Compound, Space group, System, Theory, Result
GeSb₂Se₂Te₂, R3̄m, under biaxial strain of +3% in the (0001) plane, r2SCAN, lattice parameter a 4.279 Å; c 37.12 Å; volumetric mass density 6.173 g/cc; mean nearest-neighbour distance 2.940 Å; minimum distance from Ge to its nearest neighbors 2.857 Å; largest Ge–ligand distance in the first coordination shell 2.857 Å
ordered Cd₀.₂₅Mg₀.₇₅O, P3m1, -, PET-OMat-S (machine-learned potential), arithmetic mean of the Voigt and Reuss shear moduli 39.74 GPa; Hill Young's modulus EH 105.9 GPa; elastic constant C11 157.6 GPa; elastic constant C12 76.52 GPa; elastic constant C13 79.66 GPa; elastic constant C33 163.3 GPa